B2 RuAl, Be atom occupying an Al lattice site (Be_Al), 3.7% Be-doped by r2SCAN → average DOS within approximately ±0.4 eV of the Fermi level 0.756 states/eV per atom
Nb₇Ru [I4/mmm], neutral vacancy on the Ru sublattice (V_Ru), simulation box of 32 atoms by MS0 → average DOS within approximately ±0.4 eV of the Fermi level 0.944 states/eV per atom
Ca₂Au₃Zn₄Sn [C222] by WC → average DOS within approximately ±0.4 eV of the Fermi level 0.398 states/eV per atom
La2Ir4CuAs3 [P-4m2], neutral As-on-Ir antisite (site 2 of 3), 40-atom cell by r2SCAN → average DOS within approximately ±0.4 eV of the Fermi level 0.401 states/eV per atom
Pt₂Cu₃ [C2/m], neutral vacancy on the Cu sublattice (V_Cu) (site 1 of 2), simulation box of 30 atoms by HSE06 → average DOS within approximately ±0.4 eV of the Fermi level 0.353 states/eV per atom
NbO [Pm-3m] by rev-vdW-DF2 → average DOS within approximately ±0.4 eV of the Fermi level 0.420 states/eV per atom
Ta2W2VC5 [I4/mmm], neutral O interstitial, 50-atom cell by r²SCAN+D3(BJ)-ATM (remark: doubtful: the cells may differ in a second way, such as a distortion that only some of them made, so their differences needn't come from the stated change) → average DOS within approximately ±0.4 eV of the Fermi level 0.408 states/eV per atom
Ti₄Co₇Ge₆ [Im-3m], Sn atom occupying a Co lattice site (Sn_Co) (6-fold site), 1/14 substitution by MVS → average DOS within approximately ±0.4 eV of the Fermi level 0.728 states/eV per atom, spin polarisation near the Fermi level -15.32 %, largest atomic spin magnetic moment 1.243 Bohr magnetons
MgPt₃ [Cmmm] by HSE06 → average DOS within approximately ±0.4 eV of the Fermi level 0.541 states/eV per atom
Ba2AgO3 [Immm] by PBEsol → average DOS within approximately ±0.4 eV of the Fermi level 0.112 states/eV per atom, shear modulus (VRH average) 39.74 GPa, VRH-averaged elastic modulus E 103.6 GPa, ν (Hill average) 0.303
PtCu₃ [Pm-3m], Bi atom occupying a Cu lattice site (Bi_Cu), 1/24 substitution by HSE06 → average DOS within approximately ±0.4 eV of the Fermi level 0.191 states/eV per atom
Ti₁₀VSb₅ [C2], neutral vacancy on the Sb sublattice (v_Sb) (next to 10 Ti), simulation box of 32 atoms by r2SCAN → average DOS within approximately ±0.4 eV of the Fermi level 0.955 states/eV per atom